First-principles data

| Crystal | Symmetry | System | Functional | Result |
|---|---|---|---|---|
| Ag2NaKC4N4 | P2/m | at 8 GPa | PBE0 | lowest Γ-point phonon frequency excluding acoustic modes (imaginary reported as negative) 25.75 cm-1 |
| GeSi4C5 | P3m1 | - | DFT-PBEsol | lowest Γ-point phonon frequency excluding acoustic modes (imaginary reported as negative) 131.3 cm-1; mean high-frequency relative permittivity 7.303; average lattice thermal conductivity at 300 K 213.7 W/m-K; basal-plane (⊥ c) lattice thermal conductivity at T = 300 K 264.2 W/m-K; κl,avg (300 K, no isotope scattering) 277.4 W/m-K; static refractive index n(0) averaged over directions 2.703 |
| intermetallic Hf2Co | I4/mcm | - | DFT-PBEsol | lowest Γ-point phonon frequency excluding acoustic modes (imaginary reported as negative) 72.29 cm-1 |
| In2Se (indium selenide) | R-3m | on the lattice of In2S | DFT (r2SCAN) | lowest Γ-point phonon frequency excluding acoustic modes (imaginary reported as negative) 54.43 cm-1 |